Q: What does DD-PBE0 on HSE06 geometries give for a B dopant on a Si site adjacent to a C-on-Si antisite defect in 3C-silicon carbide (F4̄3m) (3C polytype, charge 0, spin 1/2, about Cs symmetry, nucleus: Si with 4 C at 1.87 to 1.91 Å, 1.91 Å from the atom with the most spin, mean of 2 alike) (remark: the isotropic part lacks core polarization)?
A: The isotropic ²⁹Si hyperfine coupling a is 27.7 MHz and the axial ²⁹Si hyperfine coupling b (A∥ = a + 2b) is 0.71 MHz.

Q: What does DD-PBE0 on HSE06 geometries give for a Ga dopant on a Si site adjacent to an interstitial Cu atom in quartz (silica) (P3₂21) (charge +1, spin 1/2, about C1 symmetry, nucleus: Si with 4 O at 1.59 to 1.64 Å, 2.82 Å from the atom with the most spin) (remark: the isotropic part lacks core polarization)?
A: The isotropic ²⁹Si hyperfine coupling a is 1.72 MHz and the axial ²⁹Si hyperfine coupling b (A∥ = a + 2b) is 0.50 MHz.

Q: What does PBEsol on HSE06 geometries give for a Ta dopant on a Si site in zinc blende SiGe (an ordered alloy, charge 0, spin 1/2, about D2d symmetry, nucleus: Si with 4 Ge at 2.40 Å, 3.95 Å from the atom with the most spin, mean of 4 alike) (remark: the isotropic part lacks core polarization)?
A: The isotropic ²⁹Si hyperfine coupling a is -0.83 MHz and the axial ²⁹Si hyperfine coupling b (A∥ = a + 2b) is 0.33 MHz.

Task: estimate the hybrid DFT (HSE06) result for a Mg dopant on a Si site adjacent to a Si-on-N antisite defect in beta-silicon nitride (charge 0, spin 1/2, on the N site with 3 Si at a mean 1.73 Å, about Cs symmetry, nucleus: Si with 3 N at 1.74 to 1.77 Å and 1 Mg at 2.45 Å, 3.11 Å from the atom with the most spin) (remark: the isotropic part lacks core polarization).
Answer: isotropic ²⁹Si hyperfine coupling a -546 MHz and axial ²⁹Si hyperfine coupling b (A∥ = a + 2b) -34.7 MHz